r2SCAN run on rhombohedral Au2CuSn4 (space group R-3m, #166) finished: bulk modulus K = 81 GPa
PBEsol run on NaHS (space group P21/m) finished: bulk modulus K = 23 GPa
PET-OMAD-S (machine-learned potential) run on cubic AgZn5 (space group F-43m, #216) finished: bulk modulus K = 92 GPa
PET-OMat-S (machine-learned potential) run on HfMo3C2N2 (space group C2/m) finished: bulk modulus K = 281 GPa
PET-MAD-S 1.6+D3(BJ) (machine-learned potential) run on BaYSe2H (space group P4/mmm) finished: bulk modulus K = 51 GPa
PET-OMat-S (machine-learned potential) run on orthorhombic Zr2Ti2Au (space group Cmmm, #65) finished: bulk modulus K = 102 GPa
SevenNet-0 (machine-learned potential) run on rhombohedral NaSc2BiO6 (space group R3, #146) finished: bulk modulus K = 110 GPa
r2SCAN run on W2Co3Cu (space group R-3m) finished: bulk modulus K = 253 GPa
PET-OMat-S (machine-learned potential) run on RhCu5 (space group C2/m) finished: bulk modulus K = 156 GPa
LDA run on trigonal NaAlS2 (space group P-3m1, #164) finished: bulk modulus K = 68 GPa
r2SCAN run on orthorhombic ordered AlP0.25As0.75 (space group Amm2, #38) finished: bulk modulus K = 80 GPa
HSE06 run on Sr2Ni3 (space group P-3m1) finished: bulk modulus K = 37 GPa
PET-OMat-S (machine-learned potential) run on rhombohedral Ba6Tc2N6O (space group R-3, #148) finished: bulk modulus K = 43 GPa
PET-OMat-S (machine-learned potential) run on tetragonal Mg2Cd3S4Se (space group I-4m2, #119), with the lattice vectors of Mg2Zn3S4Se finished: bulk modulus K = 97 GPa
PBEsol run on trigonal Mg2TiS4 (space group P-3m1, #164) finished: bulk modulus K = 55 GPa
PET-OMAD-S (machine-learned potential) run on tetragonal LuHgSn2 (space group P4/nmm, #129) finished: bulk modulus K = 65 GPa